Computed values

Co3La2(010) surface (Cmce)
functional: r2SCAN
remark: on (010), O next to La, H to Co and La
r2SCAN E_act for H2O_ads dissociation: 0.10 eV
adsorption energy ΔE_ads of H2O dissociated into neighboring fragments, calculated with r2SCAN: -2.62 eV
H2O dissociation TS energy (r2SCAN): -0.625 eV

Bi2CaF4S2 (I4/mmm)
functional: r2SCAN
mean atomic volume: 16.4 Å³/atom

RuS16W7 (Amm2)
functional: HSE06+D3
calculated energy band gap: 1.06 eV

BiHRh3(111) surface (Pm-3m)
functional: r2SCAN
surface energy γ: 1.07 J/m2

FeO56Pt15Sc16 (C2/m)
functional: r2SCAN
E_f: -2.17 eV per atom

NbTa6W3(31-1) surface (P21/m)
functional: r2SCAN
E_vac − E_F: 4.82 eV

Ga5Li(11-20) surface (P6/mmm)
functional: r²SCAN+rVV10
remark: perhaps lowered by a distortion
surface energy γ: 0.38 J/m2

Br2Cl2Si (P21/c)
functional: r²SCAN+rVV10
shear modulus: 5 GPa
modulus of elasticity: 11 GPa